First-principles data

1. amorphous HfO2 with 6.7 OH per nm², reaction O-[C4H12NSi]* + MoO2Cl2 → O-MoOCl2(O[C4H12NSi])* at a full inhibitor layer of bis(dimethylamino)dimethylsilane (bound by SiMe2(NMe2)2 + H* → SiC4H12N* + C2H7N; 1.7 per nm²), 1.19 nm² cell: r2SCAN+rVV10 (remark: an unconfirmed saddle; one patch of a glass that a learned potential made) shorter of the two reacting Si-O distances at the TS 1.83 Å, reacting Si-O distance at the transition state (longer of two) 2.06 Å, d_TS(Mo–O), reacting atoms 1.95 Å
2. non-crystalline Al2O3 with 7.2 surface OH groups per square nanometer, reaction O-[C3H9Si]* + MoO2(acac)2 → O-MoO(acac)2(O[C3H9Si])* (MoO2(acac)2 = bis(acetylacetonato)dioxomolybdenum) at a full inhibitor layer of (dimethylamino)trimethylsilane (bound by SiMe3(NMe2) + H* → SiC3H9* + C2H7N; 2.7 per nm²), less one molecule per cell,, 1.11 nm² cell: r2SCAN+rVV10 (remark: an unconfirmed saddle; one patch of a glass that a learned potential made; the slab has a lower form) shorter of the two reacting Si-O distances at the TS 1.83 Å, reacting Si-O distance at the transition state (longer of two) 2.06 Å, d_TS(Mo–O), reacting atoms 2.09 Å